Calculated properties

Mg2IrP in Amm2
functional: r2SCAN
mean Bader charge (Mg): 1.60 e
mean Bader charge (Ir): -2.08 e
mean Bader charge (P): -1.13 e

Zr₂BS in R-3m, No. 166
functional: r2SCAN
remark: metallic, and in good metals electrons carry most of the heat
bulk over shear modulus: 1.41
longitudinal sound speed: 7.03 km/s
transverse sound speed: 4.25 km/s
mean sound speed: 4.70 km/s
Debye temperature: 549 K
minimum lattice thermal conductivity: 1.3 W/(m K)

Zr₃Ni₃PdAs₄ in Pm, No. 6
functional: r2SCAN
resistivity times mean free path along worst axis: 178 ×10⁻¹⁶ Ω m²

Zr₆PdIn in I4/mmm, No. 139
functional: r2SCAN
field gradient Vzz (Pd): -3.03 ×10²¹ V/m²
field gradient's asymmetry (Pd): 0.00
quadrupole coupling size (Pd): 48.3 MHz
highest NQR line (Pd): 14.5 MHz
field gradient Vzz (In): -10.5 ×10²¹ V/m²
field gradient's asymmetry (In): 0.00